Task: estimate the MS-PBEl result for La3Cu3Sb4 (I-43d) (at 6 GPa).
Answer: atomic volume 22.1 Å^3/atom

Q: What does HSE12s give for Mn4Pd3Ni (I4/mmm) (on the lattice of Mn4Co3Ni)?
A: The magnetic moment is 2.39 μ_B/atom.

Q: What does HSE06 give for V3S2Te4 (P3m1) (spins ferromagnetic)?
A: The maximum local spin moment is 1.473 μB.

Q: What does PET-MAD-S 1.6 (machine-learned potential) give for K₂TeAt₆ (I4/m, no. 87)?
A: The atomic volume is 47.9 Å^3/atom.